Relaxed structures from a DFT study of the etch step (*N)2(*NH)Si(OH) + HF(g) + H2O(g) → (*N)2(*NH)SiF + H2O(g) + H2O(g) (HF replacing OH, with H2O as the proton's relay) on β-Si3N4(0001) with 6.0 OH and 6.0 NH per nm²

They can include metastable forms, forms that only their symmetry keeps from distorting, and reference structures, such as a clean host or a free molecule. Many lattices were held, and may come from another functional. Learned potentials proposed many of the starting structures, and made any amorphous part.

A slab (1 F, 39 H, 60 N, 10 O and 45 Si atoms), relaxed in r2SCAN+rVV10 with the first 60 atoms held:
155
Lattice="13.1581 0 0 -6.5791 11.3953 0 0 0 25" pbc="T T F"
H 10.907 0.976 6
H 6.859 1.361 6
H 1.971 1.461 6
H 4.328 4.775 6
H 0.28 5.159 6
H 8.55 5.26 6
H -2.251 8.573 6
H 6.859 8.958 6
H 1.971 9.058 6
H 4.546 1.866 6.36
H -0.657 2.727 6.36
H 9.269 3.005 6.359
H -2.033 5.664 6.36
H 5.922 6.525 6.36
H 2.689 6.803 6.359
H 4.546 9.463 6.36
H -0.657 10.323 6.36
H -3.89 10.602 6.359
N 8.772 0 7.197
Si 10.487 0.212 7.197
Si 7.731 1.379 7.197
Si 1.52 2.207 7.197
N -0.203 2.392 7.197
N 4.609 2.426 7.197
N 8.752 2.779 7.197
N 2.193 3.798 7.197
Si 3.908 4.011 7.197
Si 1.152 5.177 7.197
Si 8.099 6.006 7.197
N -1.97 6.225 7.197
N 6.376 6.191 7.197
N 2.173 6.577 7.197
N -4.386 7.597 7.197
Si -2.672 7.809 7.197
Si 7.731 8.975 7.197
Si 1.52 9.804 7.197
N -0.203 9.989 7.197
N 4.609 10.023 7.197
N -4.406 10.375 7.197
N 4.386 0 8.649
N 10.985 1.02 8.649
N 1.97 1.372 8.649
N 6.783 1.406 8.649
Si 5.059 1.591 8.649
Si -1.152 2.42 8.649
Si 9.251 3.586 8.649
N -2.193 3.799 8.649
N 4.406 4.818 8.649
N 0.203 5.205 8.649
N 8.549 5.171 8.649
Si -1.52 5.389 8.649
Si 5.427 6.218 8.649
Si 2.672 7.384 8.649
N 4.386 7.597 8.649
N -2.173 8.617 8.649
N 1.97 8.969 8.649
N 6.782 9.003 8.649
Si 5.059 9.188 8.649
Si -1.152 10.017 8.649
Si -3.908 11.183 8.649
Si 10.486 0.199 10.098
Si 7.74 1.389 10.095
Si 1.509 2.213 10.093
N -0.217 2.392 10.099
N 4.614 2.412 10.097
N 8.764 2.79 10.097
N 2.194 3.804 10.122
Si 3.915 3.999 10.097
Si 1.161 5.192 10.097
Si 8.085 6.007 10.098
N -1.966 6.203 10.102
N 6.359 6.198 10.099
N 2.189 6.59 10.1
N -4.385 7.596 10.119
Si -2.664 7.793 10.099
Si 7.74 8.987 10.098
Si 1.502 9.806 10.095
N -0.223 9.992 10.1
N 4.615 10.008 10.103
N -4.394 10.389 10.099
N 2.189 11.393 10.108
N 10.972 0.999 11.546
N 1.981 1.39 11.535
N 6.796 1.429 11.542
N 4.42 4.8 11.547
N 8.525 5.171 11.547
N 1.94 8.97 11.544
N 6.801 9.02 11.55
Si 5.079 1.585 11.557
Si -1.162 2.389 11.564
Si 9.245 3.598 11.562
N 0.218 5.227 11.551
Si -1.505 5.375 11.565
Si 5.417 6.214 11.564
Si 2.668 7.406 11.561
N -2.158 8.585 11.551
Si 5.083 9.198 11.574
Si -1.165 9.998 11.565
Si -3.911 11.2 11.563
N 10.967 3.788 11.663
N 4.388 7.607 11.671
N -2.19 11.393 11.661
N -0.134 2.369 12.929
Si 10.465 0.238 13.025
Si 7.728 1.355 13.007
Si 1.551 2.216 12.992
N 4.573 2.448 12.962
N 8.75 2.733 12.968
Si 3.903 4.026 13.011
Si 1.155 5.153 13.005
Si 8.117 6.013 13.013
N -2.006 6.232 12.98
N 6.413 6.218 12.971
N 2.181 6.527 12.963
Si -2.684 7.816 13.02
Si 7.738 8.956 13.015
Si 1.534 9.814 13.008
N -0.17 10.009 12.972
N 4.585 10.064 12.987
N -4.414 10.337 12.959
N -4.381 7.592 13.137
N 2.184 11.391 13.106
N 2.203 3.803 13.153
H 4.118 1.823 13.628
H 9.519 2.637 13.635
H -2.504 5.612 13.623
H 2.951 6.44 13.628
H 6.116 6.941 13.63
H 4.121 9.439 13.649
H -0.469 10.73 13.631
H -3.685 10.315 13.671
H -0.592 2.728 13.76
H 6.029 1.961 14.244
H 8.456 4.228 14.232
H -0.578 5.747 14.221
H 1.873 8.041 14.249
H -1.31 8.999 14.241
O 10.821 1.165 14.306
O 6.747 1.309 14.312
O 2.122 1.448 14.33
O 4.352 4.885 14.325
O 0.189 5.151 14.336
H 5.267 5.207 14.254
O 8.644 5.179 14.314
O -2.224 8.678 14.325
O 6.766 8.896 14.326
O 2.07 8.99 14.312
H 6.063 9.565 14.293
H 1.727 0.581 14.494
H 11.607 1.044 14.879
H 0.504 3.957 15.702
H 1.666 2.955 15.844
F -0.301 1.043 15.927
H 0.099 1.949 16.084
O 0.811 3.193 16.232

A slab (1 F, 39 H, 60 N, 10 O and 45 Si atoms), relaxed in r2SCAN+rVV10 with the first 60 atoms held:
155
Lattice="13.1581 0 0 -6.5791 11.3953 0 0 0 25" pbc="T T F"
H 10.907 0.976 6
H 6.859 1.361 6
H 1.971 1.461 6
H 4.328 4.775 6
H 0.28 5.159 6
H 8.55 5.26 6
H -2.251 8.573 6
H 6.859 8.958 6
H 1.971 9.058 6
H 4.546 1.866 6.36
H -0.657 2.727 6.36
H 9.269 3.005 6.359
H -2.033 5.664 6.36
H 5.922 6.525 6.36
H 2.689 6.803 6.359
H 4.546 9.463 6.36
H -0.657 10.323 6.36
H -3.89 10.602 6.359
N 8.772 0 7.197
Si 10.487 0.212 7.197
Si 7.731 1.379 7.197
Si 1.52 2.207 7.197
N -0.203 2.392 7.197
N 4.609 2.426 7.197
N 8.752 2.779 7.197
N 2.193 3.798 7.197
Si 3.908 4.011 7.197
Si 1.152 5.177 7.197
Si 8.099 6.006 7.197
N -1.97 6.225 7.197
N 6.376 6.191 7.197
N 2.173 6.577 7.197
N -4.386 7.597 7.197
Si -2.672 7.809 7.197
Si 7.731 8.975 7.197
Si 1.52 9.804 7.197
N -0.203 9.989 7.197
N 4.609 10.023 7.197
N -4.406 10.375 7.197
N 4.386 0 8.649
N 10.985 1.02 8.649
N 1.97 1.372 8.649
N 6.783 1.406 8.649
Si 5.059 1.591 8.649
Si -1.152 2.42 8.649
Si 9.251 3.586 8.649
N -2.193 3.799 8.649
N 4.406 4.818 8.649
N 0.203 5.205 8.649
N 8.549 5.171 8.649
Si -1.52 5.389 8.649
Si 5.427 6.218 8.649
Si 2.672 7.384 8.649
N 4.386 7.597 8.649
N -2.173 8.617 8.649
N 1.97 8.969 8.649
N 6.782 9.003 8.649
Si 5.059 9.188 8.649
Si -1.152 10.017 8.649
Si -3.908 11.183 8.649
Si 10.494 0.199 10.097
Si 7.743 1.382 10.096
Si 1.501 2.208 10.098
N -0.223 2.401 10.1
N 4.616 2.412 10.1
N 8.756 2.794 10.101
N 2.191 3.797 10.127
Si 3.912 3.998 10.096
Si 1.158 5.189 10.1
Si 8.088 6.01 10.101
N -1.966 6.206 10.101
N 6.36 6.199 10.098
N 2.186 6.587 10.098
N -4.385 7.6 10.115
Si -2.664 7.795 10.097
Si 7.741 8.99 10.096
Si 1.506 9.806 10.096
N -0.219 9.988 10.097
N 4.617 10.007 10.097
N -4.392 10.391 10.102
N 2.199 11.391 10.107
N 11.001 0.994 11.545
N 6.804 1.377 11.539
N 4.394 4.817 11.54
Si 5.406 6.215 11.549
N -2.161 8.588 11.549
N 1.939 8.967 11.545
N 6.802 9.033 11.548
N 1.94 1.374 11.553
Si 5.092 1.585 11.56
Si -1.173 2.41 11.561
Si 9.223 3.602 11.575
N 0.217 5.225 11.553
N 8.519 5.185 11.56
Si -1.508 5.379 11.564
Si 2.665 7.404 11.558
Si 5.079 9.195 11.563
Si -1.159 10 11.562
Si -3.903 11.204 11.562
N 10.951 3.798 11.663
N 4.385 7.608 11.657
N -2.188 11.391 11.652
N 4.589 2.472 12.919
N 8.709 2.727 12.949
Si 10.469 0.232 13.014
Si 7.725 1.341 13.014
Si 1.536 2.228 13.006
N -0.164 2.435 12.957
Si 3.9 4.013 13.002
Si 1.151 5.16 13.02
Si 8.1 6.017 13.026
N -2.023 6.234 12.973
N 6.388 6.235 12.979
N 2.182 6.528 12.965
Si -2.693 7.814 13.01
Si 7.735 8.967 13.012
Si 1.538 9.809 13.012
N -0.167 10.009 12.974
N 4.579 10.049 12.971
N -4.394 10.348 12.986
N 8.766 7.603 13.118
N 2.202 11.38 13.11
N 2.199 3.801 13.172
H -0.482 3.131 13.633
H -2.468 5.609 13.645
H 2.947 6.451 13.636
H 6.125 7.018 13.584
H 4.098 9.429 13.626
H -3.6 10.21 13.617
H -0.475 10.717 13.642
H 9.329 2.851 13.744
H 4.64 1.958 13.795
H 5.27 5.345 14.019
H 1.873 0.383 14.149
H -0.555 5.77 14.249
H -1.326 9.002 14.242
H 6.011 9.553 14.225
O 10.925 1.08 14.33
O 6.751 1.232 14.312
O 1.966 1.346 14.333
H 11.845 1.382 14.271
O 4.438 4.881 14.292
O 0.174 5.131 14.327
H 1.859 8.034 14.255
O -2.244 8.686 14.315
O 6.747 8.919 14.311
O 2.067 8.981 14.317
O 8.6 5.225 14.358
H 6.589 2.054 14.825
H 7.974 4.597 14.761
H 3.129 1.747 15.305
H 5.612 3.918 15.385
O 6.514 3.608 15.613
F 3.947 2.001 15.745
H 6.503 3.463 16.565

A slab (1 F, 39 H, 60 N, 10 O and 45 Si atoms), relaxed in r2SCAN+rVV10 with the first 60 atoms held:
155
Lattice="13.1581 0 0 -6.5791 11.3953 0 0 0 25" pbc="T T F"
H 10.907 0.976 6
H 6.859 1.361 6
H 1.971 1.461 6
H 4.328 4.775 6
H 0.28 5.159 6
H 8.55 5.26 6
H -2.251 8.573 6
H 6.859 8.958 6
H 1.971 9.058 6
H 4.546 1.866 6.36
H -0.657 2.727 6.36
H 9.269 3.005 6.359
H -2.033 5.664 6.36
H 5.922 6.525 6.36
H 2.689 6.803 6.359
H 4.546 9.463 6.36
H -0.657 10.323 6.36
H -3.89 10.602 6.359
N 8.772 0 7.197
Si 10.487 0.212 7.197
Si 7.731 1.379 7.197
Si 1.52 2.207 7.197
N -0.203 2.392 7.197
N 4.609 2.426 7.197
N 8.752 2.779 7.197
N 2.193 3.798 7.197
Si 3.908 4.011 7.197
Si 1.152 5.177 7.197
Si 8.099 6.006 7.197
N -1.97 6.225 7.197
N 6.376 6.191 7.197
N 2.173 6.577 7.197
N -4.386 7.597 7.197
Si -2.672 7.809 7.197
Si 7.731 8.975 7.197
Si 1.52 9.804 7.197
N -0.203 9.989 7.197
N 4.609 10.023 7.197
N -4.406 10.375 7.197
N 4.386 0 8.649
N 10.985 1.02 8.649
N 1.97 1.372 8.649
N 6.783 1.406 8.649
Si 5.059 1.591 8.649
Si -1.152 2.42 8.649
Si 9.251 3.586 8.649
N -2.193 3.799 8.649
N 4.406 4.818 8.649
N 0.203 5.205 8.649
N 8.549 5.171 8.649
Si -1.52 5.389 8.649
Si 5.427 6.218 8.649
Si 2.672 7.384 8.649
N 4.386 7.597 8.649
N -2.173 8.617 8.649
N 1.97 8.969 8.649
N 6.782 9.003 8.649
Si 5.059 9.188 8.649
Si -1.152 10.017 8.649
Si -3.908 11.183 8.649
Si 10.494 0.195 10.096
Si 7.742 1.387 10.099
Si 1.501 2.207 10.094
N -0.224 2.396 10.099
N 4.616 2.416 10.1
N 8.763 2.792 10.103
N 2.186 3.795 10.116
Si 3.905 4.001 10.096
Si 1.158 5.189 10.097
Si 8.087 6.01 10.097
N -1.964 6.209 10.099
N 6.36 6.19 10.099
N 2.183 6.588 10.097
N -4.385 7.601 10.119
Si -2.665 7.797 10.098
Si 7.739 8.989 10.1
Si 1.507 9.805 10.096
N -0.219 9.997 10.097
N 4.616 10.003 10.101
N -4.387 10.387 10.099
N 2.196 11.393 10.113
N 10.996 0.993 11.546
N 1.936 1.367 11.545
N 4.374 4.817 11.542
N 0.215 5.226 11.548
N 8.552 5.191 11.542
N -2.158 8.598 11.546
N 1.941 8.967 11.546
N 6.805 1.414 11.551
Si 5.088 1.602 11.565
Si -1.171 2.404 11.56
Si 9.237 3.609 11.567
Si -1.507 5.385 11.563
Si 5.417 6.198 11.565
Si 2.669 7.399 11.56
N 6.803 9.035 11.553
Si 5.081 9.179 11.566
Si -1.16 10.01 11.559
Si -3.904 11.199 11.558
N 4.393 0.01 11.664
N 10.961 3.796 11.667
N 4.386 7.595 11.657
N 4.585 2.487 12.943
N 6.439 6.192 12.925
Si 10.47 0.218 13.01
Si 7.727 1.359 13.023
Si 1.529 2.22 12.994
N -0.173 2.417 12.966
N 8.739 2.745 12.981
Si 3.885 4.037 13.007
Si 1.145 5.157 13.014
Si 8.121 6.027 13.009
N -2.006 6.246 12.973
N 2.178 6.526 12.967
Si -2.68 7.824 13.013
Si 7.725 8.954 13.027
Si 1.541 9.815 13.007
N -0.164 10.021 12.967
N 4.571 10.039 12.97
N -4.39 10.339 12.978
N 2.179 3.79 13.135
N -4.374 7.609 13.143
N 2.197 11.393 13.117
H 9.514 2.653 13.64
H -0.472 3.142 13.621
H -2.491 5.628 13.628
H 2.935 6.459 13.648
H 4.112 9.417 13.637
H -3.588 10.19 13.596
H -0.464 10.741 13.626
H 4.403 1.875 13.731
H 5.975 6.492 13.775
H 1.895 0.366 14.09
H 11.838 1.408 14.23
H -0.567 5.749 14.24
H 1.858 8.04 14.248
H -1.295 9.02 14.203
H 6.028 9.582 14.248
O 10.922 1.093 14.314
O 6.774 1.239 14.339
O 1.999 1.328 14.302
H 8.436 4.266 14.264
O 4.309 4.946 14.297
O 0.167 5.115 14.322
O 8.655 5.21 14.322
O -2.211 8.706 14.31
O 2.058 8.988 14.318
O 6.773 8.966 14.345
H 6.387 2.024 14.761
H 4.861 4.499 14.961
H 2.893 1.698 15.674
F 5.516 3.101 15.88
H 4.685 2.586 16.141
O 3.507 1.883 16.432
H 3.64 1.051 16.895

A slab (1 F, 39 H, 60 N, 10 O and 45 Si atoms), relaxed in r2SCAN+rVV10 with the first 60 atoms held:
155
Lattice="13.1581 0 0 -6.5791 11.3953 0 0 0 25" pbc="T T F"
H 10.907 0.976 6
H 6.859 1.361 6
H 1.971 1.461 6
H 4.328 4.775 6
H 0.28 5.159 6
H 8.55 5.26 6
H -2.251 8.573 6
H 6.859 8.958 6
H 1.971 9.058 6
H 4.546 1.866 6.36
H -0.657 2.727 6.36
H 9.269 3.005 6.359
H -2.033 5.664 6.36
H 5.922 6.525 6.36
H 2.689 6.803 6.359
H 4.546 9.463 6.36
H -0.657 10.323 6.36
H -3.89 10.602 6.359
N 8.772 0 7.197
Si 10.487 0.212 7.197
Si 7.731 1.379 7.197
Si 1.52 2.207 7.197
N -0.203 2.392 7.197
N 4.609 2.426 7.197
N 8.752 2.779 7.197
N 2.193 3.798 7.197
Si 3.908 4.011 7.197
Si 1.152 5.177 7.197
Si 8.099 6.006 7.197
N -1.97 6.225 7.197
N 6.376 6.191 7.197
N 2.173 6.577 7.197
N -4.386 7.597 7.197
Si -2.672 7.809 7.197
Si 7.731 8.975 7.197
Si 1.52 9.804 7.197
N -0.203 9.989 7.197
N 4.609 10.023 7.197
N -4.406 10.375 7.197
N 4.386 0 8.649
N 10.985 1.02 8.649
N 1.97 1.372 8.649
N 6.783 1.406 8.649
Si 5.059 1.591 8.649
Si -1.152 2.42 8.649
Si 9.251 3.586 8.649
N -2.193 3.799 8.649
N 4.406 4.818 8.649
N 0.203 5.205 8.649
N 8.549 5.171 8.649
Si -1.52 5.389 8.649
Si 5.427 6.218 8.649
Si 2.672 7.384 8.649
N 4.386 7.597 8.649
N -2.173 8.617 8.649
N 1.97 8.969 8.649
N 6.782 9.003 8.649
Si 5.059 9.188 8.649
Si -1.152 10.017 8.649
Si -3.908 11.183 8.649
Si 10.487 0.199 10.097
Si 7.74 1.389 10.095
Si 1.509 2.212 10.092
N -0.218 2.392 10.099
N 4.614 2.411 10.097
N 8.764 2.79 10.097
N 2.194 3.803 10.123
Si 3.915 3.999 10.097
Si 1.161 5.193 10.097
Si 8.085 6.007 10.098
N -1.966 6.203 10.102
N 6.359 6.198 10.1
N 2.19 6.59 10.1
N -4.385 7.597 10.119
Si -2.664 7.793 10.099
Si 7.74 8.987 10.099
Si 1.502 9.806 10.095
N -0.223 9.992 10.1
N 4.616 10.008 10.103
N -4.393 10.389 10.099
N 2.189 11.393 10.109
N 10.972 1 11.546
N 1.98 1.389 11.534
N 6.797 1.429 11.541
N 4.419 4.8 11.547
N 8.524 5.172 11.547
N 1.94 8.969 11.544
Si 5.079 1.586 11.557
Si -1.163 2.389 11.563
Si 9.245 3.599 11.562
N 0.219 5.227 11.55
Si -1.505 5.375 11.565
Si 5.417 6.214 11.564
Si 2.669 7.406 11.562
N -2.158 8.585 11.551
N 6.802 9.022 11.551
Si 5.083 9.199 11.575
Si -1.164 9.998 11.565
Si -3.91 11.2 11.562
N 10.967 3.789 11.662
N 4.388 7.608 11.671
N -2.19 11.393 11.662
N -0.135 2.371 12.928
Si 10.465 0.239 13.025
Si 7.728 1.355 13.007
Si 1.55 2.215 12.992
N 4.575 2.449 12.963
N 8.75 2.733 12.968
Si 3.903 4.025 13.011
Si 1.156 5.152 13.005
Si 8.116 6.014 13.014
N -2.006 6.231 12.98
N 6.412 6.22 12.971
N 2.181 6.526 12.963
Si -2.684 7.815 13.019
Si 7.738 8.957 13.016
Si 1.535 9.813 13.008
N -0.17 10.009 12.972
N 4.585 10.065 12.988
N -4.41 10.337 12.962
N -4.381 7.593 13.137
N 2.183 11.39 13.106
N 2.203 3.801 13.155
H 4.118 1.824 13.628
H 9.519 2.638 13.635
H -2.504 5.611 13.623
H 2.95 6.439 13.629
H 6.115 6.941 13.631
H -0.469 10.731 13.63
H 4.125 9.44 13.652
H -3.669 10.298 13.662
H -0.595 2.718 13.761
H 6.029 1.961 14.243
H 8.455 4.229 14.232
H -0.58 5.746 14.216
H 1.874 8.039 14.248
H -1.31 9.001 14.238
O 10.821 1.17 14.302
O 6.746 1.309 14.311
O 2.12 1.441 14.325
O 4.351 4.885 14.325
O 0.188 5.152 14.335
H 5.267 5.207 14.254
O 8.644 5.18 14.314
O -2.224 8.679 14.323
O 6.768 8.899 14.328
O 2.07 8.989 14.312
H 6.07 9.572 14.303
H 1.766 0.548 14.444
H 11.598 1.045 14.887
H 0.507 3.956 15.695
H 1.662 2.946 15.846
F -0.328 1.049 15.946
H 0.084 1.951 16.09
O 0.806 3.191 16.228

A slab (1 F, 39 H, 60 N, 10 O and 45 Si atoms), relaxed in r2SCAN+rVV10 with the first 60 atoms held:
155
Lattice="13.1581 0 0 -6.5791 11.3953 0 0 0 25" pbc="T T F"
H 10.907 0.976 6
H 6.859 1.361 6
H 1.971 1.461 6
H 4.328 4.775 6
H 0.28 5.159 6
H 8.55 5.26 6
H -2.251 8.573 6
H 6.859 8.958 6
H 1.971 9.058 6
H 4.546 1.866 6.36
H -0.657 2.727 6.36
H 9.269 3.005 6.359
H -2.033 5.664 6.36
H 5.922 6.525 6.36
H 2.689 6.803 6.359
H 4.546 9.463 6.36
H -0.657 10.323 6.36
H -3.89 10.602 6.359
N 8.772 0 7.197
Si 10.487 0.212 7.197
Si 7.731 1.379 7.197
Si 1.52 2.207 7.197
N -0.203 2.392 7.197
N 4.609 2.426 7.197
N 8.752 2.779 7.197
N 2.193 3.798 7.197
Si 3.908 4.011 7.197
Si 1.152 5.177 7.197
Si 8.099 6.006 7.197
N -1.97 6.225 7.197
N 6.376 6.191 7.197
N 2.173 6.577 7.197
N -4.386 7.597 7.197
Si -2.672 7.809 7.197
Si 7.731 8.975 7.197
Si 1.52 9.804 7.197
N -0.203 9.989 7.197
N 4.609 10.023 7.197
N -4.406 10.375 7.197
N 4.386 0 8.649
N 10.985 1.02 8.649
N 1.97 1.372 8.649
N 6.783 1.406 8.649
Si 5.059 1.591 8.649
Si -1.152 2.42 8.649
Si 9.251 3.586 8.649
N -2.193 3.799 8.649
N 4.406 4.818 8.649
N 0.203 5.205 8.649
N 8.549 5.171 8.649
Si -1.52 5.389 8.649
Si 5.427 6.218 8.649
Si 2.672 7.384 8.649
N 4.386 7.597 8.649
N -2.173 8.617 8.649
N 1.97 8.969 8.649
N 6.782 9.003 8.649
Si 5.059 9.188 8.649
Si -1.152 10.017 8.649
Si -3.908 11.183 8.649
Si 10.494 0.196 10.095
Si 7.743 1.385 10.098
Si 1.502 2.208 10.097
N -0.222 2.399 10.1
N 4.616 2.414 10.099
N 8.763 2.791 10.103
N 2.188 3.796 10.122
Si 3.908 3.999 10.092
Si 1.158 5.189 10.097
Si 8.085 6.008 10.099
N -1.968 6.206 10.1
N 6.358 6.193 10.1
N 2.184 6.588 10.097
N -4.386 7.598 10.119
Si -2.666 7.797 10.098
Si 7.741 8.99 10.099
Si 1.505 9.806 10.095
N -0.22 9.994 10.098
N 4.617 10.005 10.1
N -4.39 10.39 10.102
N 2.197 11.392 10.109
N 10.999 0.993 11.544
N 6.806 1.404 11.546
N 4.384 4.819 11.535
N 0.212 5.225 11.547
N 8.526 5.178 11.55
N -2.162 8.595 11.547
N 1.944 8.97 11.542
N 1.943 1.374 11.55
Si 5.092 1.597 11.564
Si -1.168 2.405 11.562
Si 9.23 3.601 11.574
Si -1.511 5.382 11.564
Si 5.414 6.206 11.563
Si 2.667 7.404 11.557
N 6.803 9.031 11.551
Si 5.083 9.186 11.565
Si -1.16 10.007 11.563
Si -3.904 11.203 11.566
N 4.393 0.007 11.663
N 10.956 3.794 11.671
N 4.387 7.6 11.662
N 4.595 2.498 12.929
Si 10.471 0.221 13.008
Si 7.719 1.346 13.024
Si 1.54 2.222 13.005
N -0.164 2.42 12.964
N 8.729 2.736 12.987
Si 3.885 4.034 12.992
Si 1.142 5.165 13.01
Si 8.113 6.022 13.015
N -2.013 6.243 12.971
N 6.414 6.202 12.958
N 2.173 6.533 12.962
Si -2.687 7.821 13.013
Si 7.731 8.961 13.02
Si 1.541 9.814 13.007
N -0.163 10.012 12.968
N 4.578 10.043 12.972
N -4.396 10.342 12.981
N -4.384 7.604 13.137
N 2.202 11.389 13.106
N 2.185 3.805 13.152
H 9.501 2.648 13.65
H -0.474 3.13 13.63
H -2.489 5.625 13.631
H 2.941 6.454 13.629
H 4.104 9.423 13.631
H -3.61 10.219 13.623
H -0.464 10.726 13.636
H 6.067 6.84 13.672
H 4.52 1.924 13.761
H 1.893 0.423 14.216
H -1.31 9.009 14.23
H 6.017 9.558 14.238
O 10.916 1.096 14.313
O 6.737 1.191 14.304
O 2.025 1.385 14.335
H 11.837 1.398 14.251
H 8.421 4.266 14.293
O 4.264 4.911 14.331
O 0.174 5.123 14.326
O 8.649 5.209 14.326
H -0.561 5.757 14.259
H 1.863 8.042 14.251
O -2.227 8.695 14.314
O 6.753 8.927 14.324
O 2.072 8.988 14.313
H 5.213 4.998 14.497
H 6.455 1.932 14.881
H 2.909 2.249 15.696
H 3.193 3.756 15.846
F 5.833 3.016 15.924
H 4.848 2.905 16.08
O 3.419 2.895 16.228

A slab (1 F, 39 H, 60 N, 10 O and 45 Si atoms), relaxed in r2SCAN+rVV10 with the first 60 atoms held:
155
Lattice="13.1581 0 0 -6.5791 11.3953 0 0 0 25" pbc="T T F"
H 10.907 0.976 6
H 6.859 1.361 6
H 1.971 1.461 6
H 4.328 4.775 6
H 0.28 5.159 6
H 8.55 5.26 6
H -2.251 8.573 6
H 6.859 8.958 6
H 1.971 9.058 6
H 4.546 1.866 6.36
H -0.657 2.727 6.36
H 9.269 3.005 6.359
H -2.033 5.664 6.36
H 5.922 6.525 6.36
H 2.689 6.803 6.359
H 4.546 9.463 6.36
H -0.657 10.323 6.36
H -3.89 10.602 6.359
N 8.772 0 7.197
Si 10.487 0.212 7.197
Si 7.731 1.379 7.197
Si 1.52 2.207 7.197
N -0.203 2.392 7.197
N 4.609 2.426 7.197
N 8.752 2.779 7.197
N 2.193 3.798 7.197
Si 3.908 4.011 7.197
Si 1.152 5.177 7.197
Si 8.099 6.006 7.197
N -1.97 6.225 7.197
N 6.376 6.191 7.197
N 2.173 6.577 7.197
N -4.386 7.597 7.197
Si -2.672 7.809 7.197
Si 7.731 8.975 7.197
Si 1.52 9.804 7.197
N -0.203 9.989 7.197
N 4.609 10.023 7.197
N -4.406 10.375 7.197
N 4.386 0 8.649
N 10.985 1.02 8.649
N 1.97 1.372 8.649
N 6.783 1.406 8.649
Si 5.059 1.591 8.649
Si -1.152 2.42 8.649
Si 9.251 3.586 8.649
N -2.193 3.799 8.649
N 4.406 4.818 8.649
N 0.203 5.205 8.649
N 8.549 5.171 8.649
Si -1.52 5.389 8.649
Si 5.427 6.218 8.649
Si 2.672 7.384 8.649
N 4.386 7.597 8.649
N -2.173 8.617 8.649
N 1.97 8.969 8.649
N 6.782 9.003 8.649
Si 5.059 9.188 8.649
Si -1.152 10.017 8.649
Si -3.908 11.183 8.649
N 8.77 0.001 10.118
Si 10.491 0.197 10.097
Si 7.74 1.394 10.099
Si 1.503 2.209 10.098
N -0.22 2.395 10.095
N 4.614 2.406 10.102
N 8.762 2.794 10.101
N 2.192 3.798 10.126
Si 3.915 3.994 10.098
Si 1.16 5.19 10.099
Si 8.086 6.007 10.1
N -1.962 6.209 10.101
N 6.36 6.191 10.097
N 2.186 6.588 10.096
N -4.385 7.597 10.116
Si -2.664 7.795 10.099
Si 7.743 8.988 10.096
Si 1.503 9.808 10.096
N -0.223 9.994 10.1
N 4.613 10.006 10.095
N -4.392 10.392 10.102
N 10.996 0.988 11.549
Si -1.178 2.406 11.549
Si 2.675 7.41 11.549
N 1.941 8.973 11.545
N 6.803 9.032 11.545
N 1.938 1.379 11.557
N 6.805 1.431 11.555
Si 5.086 1.585 11.566
Si 9.242 3.608 11.568
N 10.962 3.801 11.634
N 4.417 4.787 11.551
N 0.222 5.235 11.557
N 8.519 5.178 11.555
Si -1.504 5.385 11.567
Si 5.415 6.2 11.558
N 4.392 7.595 11.64
N -2.162 8.586 11.553
Si 5.083 9.181 11.552
Si -1.165 9.997 11.565
Si -3.913 11.204 11.567
N 4.388 -0.001 11.663
N -0.183 2.443 12.948
Si 10.476 0.207 13.016
Si 7.748 1.365 13.022
Si 1.513 2.231 13.009
N 4.56 2.439 12.969
N 8.773 2.735 12.973
Si 3.892 4.018 13.019
Si 1.171 5.18 13.007
Si 8.108 6.021 13.022
N -2.007 6.231 12.982
N 6.404 6.225 12.966
N 2.209 6.535 12.953
Si -2.688 7.808 13.021
Si 7.731 8.963 13.015
Si 1.537 9.813 13.014
N -0.166 10.014 12.97
N 4.56 10.021 12.954
N -4.403 10.346 12.982
N -4.388 7.605 13.131
N 2.197 11.391 13.142
N 2.189 3.803 13.163
H 4.117 1.814 13.642
H -0.547 3.122 13.617
H 2.98 6.448 13.617
H 6.1 6.944 13.625
H 4.096 9.399 13.618
H -3.621 10.228 13.63
H -0.466 10.734 13.63
H 9.523 2.71 13.67
H -2.443 5.599 13.661
H 1.836 0.433 14.216
H 11.853 1.392 14.228
H 5.27 5.205 14.239
H 1.868 8.028 14.244
H -1.316 8.998 14.246
H 6.006 9.554 14.225
O 10.966 1.013 14.338
O 6.758 1.317 14.321
O 1.965 1.394 14.347
H 6.045 1.973 14.26
O 4.354 4.885 14.322
H -0.56 5.758 14.259
O -2.235 8.689 14.319
O 6.743 8.924 14.313
O 2.061 8.978 14.316
H 8.499 4.284 14.353
O 0.241 5.211 14.353
O 8.616 5.244 14.352
F 10.96 3.771 14.983
H -1.471 3.404 15.514
H 0.358 3.906 15.733
H 0.504 2.377 15.922
O -0.072 3.126 16.13
